According to r2SCAN, an O atom (bonded to 1 In, 1 Ga and 2 Zn; 3.17 Å from the defect) at an O vacancy (charge +2; the missing O was bonded to 2 In, 1 Ga and 1 Zn; nearest metals Zn at 2.5 Å, In at 2.5 Å, Ga at 2.7 Å, In at 2.8 Å and Zn at 3.1 Å) in non-crystalline InGaZnO<sub>4</sub> (remark: not checked against measurements; a learned potential made the glass; without the cell's charged background, about 0.2 eV higher per unit of positive charge; with the core hole its sign may differ) has an initial-state O 1s core-level shift (CLS) from the mean O binding energy in the defect-free film of -0.01 eV and an initial-state oxygen 1s core-electron binding energy minus that of the same atom without the defect of -0.04 eV.